DFT results

At the HSE06 level, one C atom replacing Si in the vicinity of the SiO₂/4H-SiC(11̄00) interface (0.3 Å into the 4H-SiC from interface 2, at a site bonded to 3 C + 1 O) (remark: one site in one model; shallow levels aren't counted; includes a wider rearrangement of the stack) shows a stable charge with the Fermi level at the VBM of 4H-SiC of 2 e and a stable charge with the Fermi level at the CBM of 4H-SiC of 0.00 e.
At the optB88-vdW//rev-vdW-DF2 level, the surface reaction CH₂CHCH(CH₂)O* + O* ⟶ CH₂CCH(CH₂)O* + OH* on the Ir(100) slab (remark: not checked against measurements) shows a reaction energy (each species adsorbed separately) of -0.05 eV.
According to transition-state theory on rev-vdW-DF2//r2SCAN+rVV10, the reaction O-H* + Sb(NMe2)3 → O-Sb(NMe2)2* + HNMe2 (first ligand exchange) on hydroxylated monoclinic HfO₂(1̄11) with 2.3 terminal and 2.3 bridging OH/nm² (1.31 nm² cell) (remark: r2SCAN+rVV10 missed its lab check on barriers; the barrier may be largely the molecule's release from another site) has a log10 of the rate constant of crossing the barrier in s⁻¹ (from the adsorbed state, 100 °C) of 9.8, a log10 of the rate constant of crossing the barrier in s⁻¹ (from the adsorbed state, 200 °C) of 10.4, a log10 of the rate constant of crossing the barrier in s⁻¹ (from the adsorbed state, 300 °C) of 10.8 and a log10 of the rate constant of crossing the barrier in s⁻¹ (from the adsorbed state, 400 °C) of 11.1.
At the r2SCAN+rVV10 level, the 6-cation-layer free-standing (0001) slab of hexagonal wurtzite AlN (P63mc) (2×2 cell, with 1 × (F⁻ added on the positive face and H⁺ added on the negative face) per 33 Å² cell, faces named by its polarization as cut) (remark: not checked against measurements; the film left that phase as it relaxed, and what it became depends on the search) shows an effective coordination number in cation layer 1 (counted from the polarization's positive face) of 3.5, an effective coordination number in cation layer 2 (counted from the polarization's positive face) of 3.9, an effective coordination number in cation layer 3 (counted from the polarization's positive face) of 3.9, an effective coordination number in cation layer 4 (counted from the polarization's positive face) of 3.9, an effective coordination number in cation layer 5 (counted from the polarization's positive face) of 3.9 and an effective coordination number in cation layer 6 (counted from the polarization's positive face) of 3.6.
According to r2SCAN+rVV10, C_N (inner site) in free-standing monolayer MoSi₂N₄ has a most stable charge with Fermi level in mid gap of -1 e.
At the HSE06 level, Au_Nb in B-Nb₂O₅ (remark: a further charge may be stable) shows a highest stable charge of 4 e and a lowest stable charge of -4 e.
According to PBE0-D3(BJ)/SMD//B3LYP-D4, the Si–Si bond-breaking reaction in H2O solution between the NH₂O⁻ anion and a corner Si(OH)-Si unit of the H-saturated Si10 cage representing a silicon (111) facet (3 further explicit waters, etchant at 1 mol/L, associative path) (remark: this method missed its lab check) has a Gibbs energy barrier at 25 °C (largest rise from the reactants or any minimum reached first) of 53.2 kJ/mol and a log10 of the Eyring rate per bond in s⁻¹ (25 °C, 1 mol/L of etchant) of 3.5.
At the rev-vdW-DF2 level, the reaction SiCl3CH2CHCH2* → CH2CHCH2* + SiCl3* on Ni/Si-terminated NiSi(010) (axes b < a < c) (remark: DFT didn't follow the whole path) shows a C-Si distance in the transition state (breaking bond) of 2.03 Å, a magnitude of the transition state's imaginary frequency (rigid slab) of 56 cm-1, a net Bader charge on the adsorbate in the transition state of -1.39 e and a zero-point correction to the forward barrier of -0.06 eV.
At the ωB97M-V//ωB97X-D3(BJ) level, the entrance-channel complex of the gas-phase GaF₃ + Si₂Cl₆ → Ga(SiCl₃)F₂ + SiCl₃F silylation (singlet) (remark: not checked against measurements) shows an enthalpy at 298 K relative to the separated reactants of -50.6 kJ/mol.
At the r2SCAN with HSE06 band edges level, Co_In in cubic ordered In₀.₂₅Al₀.₇₅As [P4̄3m, #215] (an ordered alloy, with the pure elements as reservoirs) (remark: not checked against measurements) shows a formation energy with Fermi level in mid gap of 1.34 eV and a most stable charge with Fermi level in mid gap of -1 e.
At the HSE06 on r2SCAN geometries level, an In atom (neighbours O at 2.07, 2.11, 2.12, 2.16 and 2.18 Å; nearest metal Zn at 3.00 Å; 5.28 Å from the defect) at an O vacancy holding one H (charge 0; as H on metal; the missing O was bonded to 2 Ga and 1 Zn; nearest metals Ga at 1.7 Å, Zn at 1.9 Å, Ga at 2.3 Å, Zn at 3.0 Å and In at 3.4 Å) in amorphous InGaZnO_x (In/Ga/Zn molar ratio 2/1/2) (remark: not checked against measurements; a learned potential made the glass; it may ionize in a larger cell; this method's Ga and In couplings were 30 to 70% too small in two measured radicals; the isotropic part lacks core polarization; this form is never the stable one in HSE06) shows an isotropic ¹¹⁵In hyperfine coupling of 201 MHz, a principal ¹¹⁵In hyperfine value (smallest in size) of 196 MHz, a principal ¹¹⁵In hyperfine value (middle in size) of 197 MHz and a principal ¹¹⁵In hyperfine value (largest in size) of 209 MHz.
According to LAK on r2SCAN geometries, an O atom (bonded to 1 In and 2 Ga; 3.57 Å from the defect) at interstitial H (charge +1; as a hydroxyl; nearest metals Ga at 2.5 Å, Ga at 2.6 Å, In at 2.7 Å, Ga at 3.2 Å and Ga at 3.4 Å) in amorphous In-Ga oxide (In:Ga = 1:5) (remark: such values missed their lab check; a learned potential made the glass; includes a lasting rearrangement of the glass) has a quadrupole coupling C_Q of ¹⁷O of 3.44 MHz.
At the r²SCAN level, an O atom (neighbours Zn at 1.94 Å (which has 4 O), Zn at 1.98 Å (4 O), In at 2.04 Å (5 O); 3.44 Å from the defect) at interstitial H (charge -1; as H on metal; nearest metals Zn at 1.7 Å, In at 1.9 Å, Zn at 2.8 Å, Zn at 3.0 Å and Zn at 3.4 Å) in non-crystalline In-Zn oxide of metal composition In:Zn = 2:1 (remark: such values missed their lab check; a learned potential made the glass; usually not the lowest form at this charge; includes a lasting rearrangement of the glass) shows a quadrupole coupling C_Q of ¹⁷O of 4.76 MHz and a field-gradient asymmetry η of 0.74.
At the RPBE at r2SCAN's lattice level, Cᵢ in cubic diamond (C) (charge -1, D2 but nearly D2d symmetry, local vibrational mode: the highest of 2, mainly a stretch of C-C) shows a harmonic wavenumber of 1897 cm-1.
At the r2SCAN+rVV10 level, the band of the torsion of OH bonded to Si (one mode per cell) at the reacting site before the step O-HfCl3* + tBuOH → O-HfCl2(OtBu)* + HCl (earlier: HfCl4 binds at O-H and loses Cl as HCl) on hydroxylated α-cristobalite SiO₂(101) (single silanols, 4.9 OH/nm²) (1.6 nm² cell) (remark: such values missed their lab check in r2SCAN+rVV10) shows a harmonic wavenumber of 509 cm-1 and a harmonic wavenumber with D in place of H of 369 cm-1.
At the HSE06 level, interstitial F in amorphous In-Ga-Zn oxide (In:Ga:Zn = 3:1:2) (at a site where it rests at charge -1 as a fluoride ion, with F bonded to In at 2.27 Å, In at 2.28 Å, In at 2.44 Å, Fermi level at the conduction band minimum, against ½F2) (remark: a learned potential made the glass; not checked against measurements; one site in one model; includes a lasting rearrangement of the glass) shows a formation energy (charge -1) of -2.80 eV.
At the r2SCAN+rVV10 level, a freestanding (100)-oriented ZrO₂ thin film 6 cation layers thick, cut from the ferroelectric orthorhombic Pca2_1 phase (polar axis c, with 1 HF taken up on each face per 26 Å² cell) (remark: not checked against measurements; the bare film is only metastable; sensitive to the arrangement of H) shows a change in ionisation energy from the bare film (from the bulk band edge, mean of both faces) of 0.21 eV.
At the HSE06 level, Ga_Si–Sc_Si in 4H-SiC (4H polytype, charge -1, spin 1/2, on the hexagonal site of Si and the quasi-cubic site of Si, about Cs symmetry, nucleus: Sc with 4 C at 2.10 to 2.17 Å, part of the defect, 2.12 Å from the atom with the most spin) shows a net spin on the atom (in its Voronoi cell) of 0.103 electrons, a net s spin on the atom (in its PAW sphere) of 0.005 electrons, a net p spin on the atom (in its PAW sphere) of 0.032 electrons and a net d spin on the atom (in its PAW sphere) of 0.103 electrons.
According to r2SCAN ΔSCF on r2SCAN+rVV10 geometries, a Si atom (in SiH; bonded to H, and to 4 Ta of the surface) of the adsorbed product of the step SiH3* → SiH2* + H* (earlier: SiH4 dissociates at its bond to H) on bare Ta(110) (coverage 0.81 per nm²) (remark: its lab check passed, but had no case like this; the product may have lower forms) has a core-level Si 2p3/2 binding energy (from the Fermi level, calibrated to one measured line) of 98.74 eV.
According to HSE06 on r2SCAN geometries, a Ga atom (bonded to 4 O; 3.94 Å from the defect) at an O vacancy (charge +2; the missing O was bonded to 3 In; nearest metals In at 2.3 Å, In at 2.4 Å, In at 2.8 Å, In at 3.6 Å and In at 3.6 Å) in amorphous InGaZnO_x (In/Ga/Zn molar ratio 4/1/1) (remark: such values missed their lab check; a learned potential made the glass; includes a lasting rearrangement of the glass) has a quadrupole coupling C_Q of ⁷¹Ga of 17.2 MHz.
According to RPBE//r2SCAN+rVV10, the reaction Ta(NMe2)5 → Ta(NMe2)4* + NMe2* (dissociative adsorption) on bare anatase TiO2(101) (1.16 nm² cell) (remark: not checked against measurements) has an adsorption energy before reaction (negative if bound) of 1.80 eV, a reaction energy (from the separated reactants to the product) of 0.64 eV and a reaction energy (from the separated reactants to the product, at the best site found) of 1.68 eV.
At the HSE06 level, C_Si–C_Si in β-Si₃N₄ (net spin 1 μB at charge +1 and 0 μB at charge 0, in a metastable form at charge +1) (remark: the pair isn't bound at some charges; such energies were too low in their lab check) shows a vertical emission energy if radiative (electron capture at charge +1) of 4.15 eV and a vertical photoionization energy (hole release from charge +1) of 1.61 eV.
According to PBE0-D3(BJ)//ωB97X-D3(BJ), gaseous Pd(OH)(dmap) (name: (1-dimethylamino-2-propoxo)(hydroxo)palladium) has an electronic energy of the triplet relative to the singlet of 0.35 eV.
According to PBEsol ΔSCF on r2SCAN geometries, Mg on In's site next to a vacancy of P in zinc-blende InP [F-43m] (charge +2, atom: P with 1 Mg at 2.44 Å and 3 In at 2.53 to 2.57 Å, 2.4 Å from the defect) (remark: such values missed their lab check, which had only other elements; one k-point can split like atoms by about 0.3 eV) has a core-level P 2p binding-energy shift (relative to the perfect crystal) of 0.10 eV.
At the r²SCAN level, RuSi [Pm-3m] (under a constant hydrostatic pressure of 4 GPa, in tension along [111], other stresses relaxed, stress and strain counted from the hydrostatic state) (remark: not checked against measurements; in r2SCAN an instability sets in before the peak) shows an ideal tensile strength (first peak of the true stress) of 23.5 GPa and an engineering tensile strain at the peak stress of 22.5 %.
According to RPBE on r2SCAN geometries, Be on Ru's site in Ru2Al3 [I4/mmm] (remark: not checked against measurements) has a solution energy (against bulk Be and bulk Ru) of 1.87 eV.
At the HSE06 on r2SCAN geometries level, a Zn atom (bonded to 4 O; 2.79 Å from the defect) at interstitial H (charge +1; as a hydroxyl; nearest metals Zn at 2.2 Å, Zn at 2.5 Å, In at 2.7 Å, In at 2.8 Å and Zn at 2.8 Å) in non-crystalline In-Zn oxide of metal composition In:Zn = 1:3 (remark: such values missed their lab check; a learned potential made the glass) shows a quadrupole coupling C_Q of ⁶⁷Zn of -16.8 MHz.
According to r2SCAN+rVV10, the reaction In(acnac)2* + F* + Hacnac(g) → In(acnac)3* + HF(g) (acnac = 4-iminopent-2-en-2-olate) at a top In atom (originally bonded to 6 F) on InF₃(011̄2) facet (1.17 nm² cell) (remark: not checked against measurements; a state may be metastable; crowded by its periodic images) has a reaction energy of the ligand's uptake of 0.66 eV.
According to BEEF-vdW on rev-vdW-DF2 geometries, an ordered monolayer of the thiol C12H10S (R-SH → RS* + ½ H2, R = biphenyl-4-yl) on bare (110) surface of RuAl (3.99 molecules per nm², 2 per cell) (remark: not checked against measurements; r2SCAN+rVV10's magnetism here may be an artefact) has a reaction energy per molecule (from the uncoated surface and the gas, negative if favourable) of -2.12 eV and a work function of the uncoated surface of 4.91 eV.
At the LAK on r2SCAN geometries level, an In atom (bonded to 6 O; 3.90 Å from the defect) at an O vacancy holding one H (charge +1; as H on metal; the missing O was bonded to 1 In and 2 Ga; nearest metals Ga at 1.8 Å, In at 2.3 Å, Zn at 2.8 Å, Zn at 2.8 Å and Zn at 3.1 Å) in amorphous InGaZnO_x (In/Ga/Zn molar ratio 1/2/1) (remark: such values missed their lab check, which had only other elements; a learned potential made the glass) shows a quadrupole coupling C_Q of ¹¹⁵In of 146 MHz.
According to r2SCAN+rVV10, aluminum and molybdenum co-doped tetragonal-phase HfO₂ (P42/nmc), at 6.25% and 3.12% of cation sites, respectively (stress-free, one quasi-random Hf29Al2MoO64 cell) (remark: not checked against measurements; the tetragonal cell is distorted, and is tetragonal only on average) has a Hill bulk modulus of 81 GPa and a Hill shear modulus of 44 GPa.
According to r²SCAN, Cl_Se–V_Se in 2H-WSe₂ (2H polytype, at the measured lattice, charge 0, C1 symmetry, atom: the defect's Cl, with 3 W as neighbours) has an on-site force constant (stiffest axis, with all other atoms held) of 10.7 eV/Å², an on-site force constant (middle axis, with all other atoms held) of 10.0 eV/Å² and an on-site force constant (softest axis, with all other atoms held) of 9.98 eV/Å².